DFT results

| Compound | Space group | Case | Method | Theoretical band gap [eV] |
|---|---|---|---|---|
| NaPF₆ | R-3 | in the NaAsF₆ lattice | SCAN | 8.16 |
| Hf₄TiC₂N₃ | R3m | +1.5% uniaxial strain parallel to [0001] | rSCAN | 0.00 |
| ordered Na₀.₅Li₀.₅Ta₀.₅Nb₀.₅O₃ | R3 | (0001)-plane biaxial strain: +1.2% | HSE06@PBE | 5.04 |
| Zn3SeTe2 | P3m1 | - | rev-vdW-DF2 | 0.42 |